Simulation summary

Formula & Symmetry & Functional & Remark & E_mix (ref. NbPt and NbNi, both Pmma) [meV per atom] \\
\hline
monoclinic PtNiNb2 & C2/m & LDA & doubtful: it includes the strain energy of another functional's geometry & 24.43 \\